Relaxed structures from a DFT study of Al on Zn's site next to a vacancy of Zn in ZnS (F-43m)

They can include metastable forms, forms that only their symmetry keeps from distorting, and reference structures, such as a clean host or a free molecule. Many lattices were held, and may come from another functional. Learned potentials proposed many of the starting structures, and made any amorphous part.

A supercell with the defect (1 Al, 32 S and 30 Zn atoms, charge -1), relaxed in HSE06:
63
Lattice="0 10.7803 0 -10.7803 0 0 0 0 10.7803" pbc="T T T"
Zn -10.77 0.016 0.001
Zn -5.404 0.012 0.004
Zn -8.093 2.699 0.007
Zn -10.774 5.381 0.001
Zn -5.408 5.377 0.005
Zn -2.695 8.082 0.003
S -4.046 1.354 1.345
S -1.354 4.042 1.344
S -9.431 6.744 1.344
S -6.743 9.437 1.346
S -9.426 1.347 1.37
S -6.739 4.036 1.371
S -4.048 6.747 1.355
S -1.355 9.44 1.353
Zn -8.056 0.02 2.745
Zn -2.682 0.038 2.692
Zn -5.417 2.66 2.746
Zn -2.697 5.382 2.703
Zn -10.777 8.082 2.702
Zn -5.435 8.067 2.693
Zn -10.73 2.763 2.75
Zn -8.159 5.334 2.753
S -1.338 1.348 4.043
S -4.054 4.052 4.048
S -6.739 6.726 4.046
S -1.357 6.747 4.046
S -9.443 9.442 4.048
S -6.718 1.322 4.119
S -9.388 3.99 4.099
S -4.069 9.459 4.082
Al -5.418 0.029 5.346
Zn -10.729 5.334 5.339
Zn -2.682 2.71 5.364
Zn -8.103 8.069 5.365
Zn -2.677 8.067 5.425
Zn -10.721 0.069 5.455
Zn -5.456 5.332 5.458
S -4.087 1.307 6.698
S -9.364 1.426 6.659
S -6.804 3.986 6.677
S -1.352 4.038 6.739
S -9.427 6.742 6.74
S -4.045 6.735 6.735
S -1.339 9.44 6.732
S -6.694 9.479 6.697
Zn -8.165 0.102 8.04
Zn -10.715 2.644 8.022
Zn -5.488 2.772 8.049
Zn -8.037 5.329 8.03
Zn -2.696 5.377 8.084
Zn -10.768 8.086 8.083
Zn -5.376 8.072 8.092
Zn -2.682 10.763 8.09
S -6.738 1.348 9.431
S -1.35 1.355 9.418
S -9.434 4.045 9.428
S -4.05 4.032 9.426
S -6.741 6.745 9.425
S -1.349 6.742 9.431
S -9.418 9.446 9.421
S -4.046 9.439 9.436
Zn -2.694 2.697 10.775
Zn -8.092 8.085 10.776

A supercell with the defect (1 Al, 32 S and 30 Zn atoms, charge -1), relaxed in PBEsol:
63
Lattice="0 10.7803 0 -10.7803 0 0 0 0 10.7803" pbc="T T T"
Zn -10.77 0.016 0.002
Zn -5.406 0.012 0.002
Zn -8.094 2.699 0.008
Zn -10.775 5.38 0
Zn -5.409 5.376 0.008
Zn -2.695 8.082 0.004
S -4.042 1.353 1.34
S -1.356 4.045 1.341
S -9.434 6.746 1.342
S -6.742 9.433 1.341
S -9.426 1.349 1.369
S -6.741 4.036 1.372
S -4.048 6.745 1.354
S -1.352 9.441 1.35
Zn -8.055 0.012 2.736
Zn -2.678 0.039 2.69
Zn -5.411 2.658 2.738
Zn -10.737 2.765 2.744
Zn -8.164 5.338 2.748
Zn -2.699 5.381 2.704
Zn -10.778 8.084 2.702
Zn -5.438 8.061 2.692
S -1.334 1.351 4.041
S -4.056 4.052 4.048
S -6.742 6.722 4.047
S -1.359 6.749 4.044
S -9.443 9.443 4.047
S -6.724 1.326 4.101
S -9.398 3.998 4.092
S -4.055 9.445 4.067
Al -5.414 0.024 5.345
Zn -10.737 5.341 5.335
Zn -2.68 2.712 5.363
Zn -8.107 8.066 5.364
Zn -2.675 8.065 5.427
Zn -10.725 0.065 5.458
Zn -5.451 5.336 5.463
S -4.076 1.321 6.709
S -9.368 1.423 6.664
S -6.798 3.994 6.689
S -1.348 4.04 6.737
S -9.428 6.738 6.739
S -4.042 6.736 6.738
S -1.338 9.439 6.733
S -6.708 9.469 6.708
Zn -8.172 0.098 8.048
Zn -10.721 2.641 8.027
Zn -8.035 5.336 8.039
Zn -5.484 2.777 8.059
Zn -2.694 5.376 8.084
Zn -10.768 8.084 8.082
Zn -5.375 8.07 8.095
Zn -2.679 10.762 8.093
S -6.739 1.35 9.43
S -1.349 1.356 9.42
S -9.434 4.046 9.426
S -4.047 4.036 9.43
S -6.741 6.747 9.43
S -1.348 6.742 9.43
S -9.421 9.444 9.424
S -4.045 9.44 9.437
Zn -2.693 2.697 10.775
Zn -8.095 8.084 10.776

A supercell with the defect (1 Al, 32 S and 30 Zn atoms, charge -1), relaxed in RPBE:
63
Lattice="0 10.7803 0 -10.7803 0 0 0 0 10.7803" pbc="T T T"
Zn -10.769 0.017 0.002
Zn -5.407 0.013 0.003
Zn -8.093 2.698 0.007
Zn -10.774 5.38 0
Zn -5.41 5.375 0.008
Zn -2.696 8.082 0.004
S -4.049 1.357 1.347
S -1.351 4.041 1.347
S -9.429 6.741 1.348
S -6.745 9.439 1.347
S -9.426 1.349 1.373
S -6.74 4.035 1.376
S -4.049 6.747 1.355
S -1.354 9.442 1.352
Zn -2.682 0.04 2.693
Zn -2.7 5.38 2.706
Zn -10.777 8.084 2.703
Zn -5.439 8.065 2.696
Zn -8.051 0.025 2.752
Zn -5.425 2.653 2.755
Zn -10.725 2.769 2.757
Zn -8.168 5.325 2.762
S -1.334 1.35 4.043
S -6.741 6.721 4.048
S -1.353 6.744 4.048
S -9.444 9.446 4.049
S -6.746 1.347 4.146
S -9.359 3.959 4.128
S -4.059 4.053 4.05
S -4.07 9.46 4.079
Al -5.422 0.033 5.346
Zn -10.723 5.326 5.332
Zn -2.684 2.709 5.364
Zn -8.104 8.07 5.365
Zn -2.676 8.067 5.426
Zn -10.711 0.08 5.463
Zn -5.465 5.324 5.468
S -9.329 1.461 6.624
S -4.087 1.312 6.702
S -6.834 3.956 6.65
S -1.348 4.038 6.737
S -9.427 6.737 6.739
S -4.049 6.731 6.734
S -1.333 9.446 6.728
S -6.699 9.479 6.7
Zn -8.173 0.111 8.03
Zn -10.706 2.636 8.012
Zn -5.496 2.779 8.044
Zn -8.031 5.321 8.024
Zn -2.695 5.375 8.083
Zn -10.768 8.084 8.081
Zn -5.378 8.073 8.092
Zn -2.682 10.764 8.09
S -6.739 1.349 9.428
S -1.344 1.359 9.412
S -9.434 4.045 9.424
S -4.053 4.032 9.423
S -6.744 6.741 9.422
S -1.348 6.743 9.43
S -4.046 9.44 9.436
S -9.416 9.451 9.415
Zn -2.693 2.696 10.774
Zn -8.095 8.084 10.775

A supercell with the defect (1 Al, 32 S and 30 Zn atoms, charge -1), relaxed in r2SCAN:
63
Lattice="0 10.7803 0 -10.7803 0 0 0 0 10.7803" pbc="T T T"
Zn -10.773 0.011 0.002
Zn -5.401 0.008 0.001
Zn -8.09 2.697 0.005
Zn -10.774 5.381 0.002
Zn -5.403 5.38 0.006
Zn -2.695 8.083 0.002
S -4.045 1.353 1.343
S -1.353 4.042 1.343
S -9.432 6.746 1.343
S -6.74 9.435 1.343
S -9.425 1.345 1.366
S -6.737 4.037 1.368
S -4.047 6.749 1.355
S -1.357 9.44 1.353
Zn -8.057 0.014 2.74
Zn -2.684 0.041 2.692
Zn -5.416 2.66 2.741
Zn -10.73 2.757 2.747
Zn -8.157 5.335 2.749
Zn -2.695 5.383 2.702
Zn -10.778 8.082 2.7
Zn -5.436 8.066 2.693
S -1.338 1.348 4.042
S -4.052 4.052 4.045
S -6.739 6.725 4.045
S -1.358 6.749 4.046
S -9.443 9.44 4.046
S -6.715 1.317 4.105
S -9.396 3.999 4.088
S -4.064 9.454 4.079
Al -5.416 0.027 5.348
Zn -10.731 5.336 5.339
Zn -2.68 2.712 5.363
Zn -8.106 8.065 5.364
Zn -2.675 8.066 5.428
Zn -10.725 0.062 5.453
Zn -5.449 5.335 5.455
S -4.084 1.314 6.701
S -9.379 1.416 6.671
S -6.792 4 6.688
S -1.352 4.04 6.739
S -9.429 6.742 6.741
S -4.044 6.738 6.737
S -1.341 9.44 6.734
S -6.702 9.476 6.7
Zn -8.173 0.098 8.046
Zn -10.722 2.644 8.029
Zn -8.037 5.334 8.035
Zn -5.487 2.777 8.056
Zn -2.696 5.38 8.084
Zn -10.772 8.085 8.084
Zn -5.38 8.073 8.091
Zn -2.683 10.767 8.091
S -6.737 1.346 9.429
S -1.352 1.354 9.423
S -9.433 4.045 9.428
S -4.045 4.035 9.429
S -6.74 6.747 9.428
S -1.348 6.742 9.432
S -9.42 9.441 9.425
S -4.045 9.438 9.433
Zn -2.693 2.697 10.779
Zn -8.091 8.084 10.779
